ordered Zr0.5Ti0.5Se2 in P2/m, monoclinic, Bi atom occupying a Se lattice site (BiSe) (next to 2 Ti and 1 Zr), 25% Bi-doped by rVV10 → electronic density of states near the Fermi level (within about 0.4 eV) 0.576 states/eV per atom
MoPt6Ni5 in Immm by EAM (force field) → Hill shear modulus 52.28 GPa, Young's modulus E in the Hill approximation 144.8 GPa, Poisson's ratio from the Hill-averaged bulk and shear moduli 0.385, aggregate compressional wave velocity VP 4.115 km s⁻¹, vt (polycrystal) 1.782 km s⁻¹, Debye temperature from elastic constants 254.1 K
PdCuGa, (100)-oriented slab, thickness ~8 Å, Li replacing the outermost Cu atoms by DFT (PBEsol) → work function φ 3.66 eV
ZrSe in I41md, tetragonal by DFT (PBEsol) → cell volume per atom 19.4 Å³ per atom
G-phase Ti6Ni7Al16, Cd atom occupying an Al lattice site (CdAl) (12-fold site), 1 out of 16 by BEEF-vdW → electronic density of states near the Fermi level (within about 0.4 eV) 0.466 states/eV per atom
In2Te in C2/m, monoclinic, (100) surface, 12.9 Å slab by DFT (r2SCAN) (remark: doubtful) → work function φ 4.47 eV
Nb3MoN4 in P-6m2, C substituting for N (next to 6 Nb), 6.25% C by DFT (PBEsol) → electronic density of states near the Fermi level (within about 0.4 eV) 0.337 states/eV per atom
ZrIrPtZn in I-4m2, tetragonal, (100) surface, 10.2 Å slab by BLYP → work function φ 3.31 eV
Mg2Pd in I4/mcm, tetragonal, (101) surface, 6.3 Å slab by hybrid DFT (HSE06) (remark: doubtful) → electronic density of states near the Fermi level (within about 0.2 eV) 0.326 states/eV per atom
KGa in Pnma, orthorhombic, (010) surface, 8.9 Å slab by DFT (PBEsol) → surface energy γ 0.48 J m⁻²
Pt3Cu4Al in R3m, rhombohedral by EAM (force field) → cell volume per atom 13.7 Å³ per atom
Mg2HgZn2Te5 in Imm2, orthorhombic, (100) surface, 8.9 Å slab by SOGGA → E_vac − E_VBM 5.32 eV
Cr2WMoC4 in Pmm2, orthorhombic, Ni atom occupying a Cr lattice site (NiCr) (site 2 of 2), 1 out of 8 by BEEF-vdW → electronic density of states near the Fermi level (within about 0.4 eV) 0.373 states/eV per atom
WMo2VS8 in P-6m2, hexagonal by HISS → largest local spin magnetic moment μ_spin 1.160 Bohr magnetons
FeCoNi4 in Pm by hybrid DFT (HSE06) → computed band-gap energy 0.00 eV
Ge2Si5C in P3m1, trigonal by DFT (r2SCAN) → lattice parameter a 3.716 Å, c 12.28 Å
YInSe3 in R3c, rhombohedral, neutral missing Se atom (VSe), 30-atom supercell, elemental reference states by AM05 (remark: doubtful: it includes the strain energy of another functional's geometry) → defect formation enthalpy ΔHf 2.04 eV
In2AlAs3 in Pm, monoclinic, Fe atom occupying an Al lattice site (FeAl) (site 1 of 2), 1 out of 4 by DFT (r2SCAN) → lattice parameter a 7.296 Å, unit-cell edge length b 4.220 Å, c 10.29 Å, average distance from the dopant site to its 4 nearest neighbors 2.467 Å, volumetric strain based on volume per atom -0.142 %
InAl3P2As2 in R3m, rhombohedral, (11-20) surface, 8.0 Å slab by HSE12+SOC (remark: doubtful: it includes the strain energy of another functional's geometry) → surface energy γ 0.80 J m⁻²
KNa2YBr6 in R3, rhombohedral by DFT (PBEsol) (remark: doubtful) → harmonic average of the effective mass of holes over crystal directions 1.443 mₑ
PbSn5Te6 in C2/m by DFT (PBEsol) (remark: without LO-TO splitting) → maximum zone-center phonon frequency (no LO-TO splitting) 119 cm-1
ScTiIr in P-62m, hexagonal by PET-MAD-S 1.6 (machine-learned potential) → lowest optical phonon frequency at Γ (imaginary shown as negative) 69.77 cm-1
W7Mo in R-3m, neutral N interstitial, 32-atom cell, W-rich by MS0 (remark: doubtful: it includes the strain energy of another functional's geometry) → defect formation enthalpy ΔHf 1.62 eV
Sc5Rh6Ga in Immm, orthorhombic, (001) surface, 6.7 Å slab by MACE-MPA-0 (machine-learned potential) → surface energy γ 1.63 J m⁻²